Computed values

r²SCAN+rVV10 predicts that a surface Hf atom (bonded to 6 O, and to O of the adsorbate; 3.2 Å below the adsorbate-free surface's top heavy atom) beside intact adsorbed HCOOH on a-HfO2 functionalized with OH at 6.7 groups/nm² (surface concentration Γ = 0.84 nm⁻²) (remark: one small patch, and a learned potential made the glass; at best metastable, as a reacted form is lower) has a shortest bond length Hf-O of 2.01 Å, a longest bond length Hf-O of 2.25 Å and a bond length Hf-O (to the adsorbate) of 2.35 Å.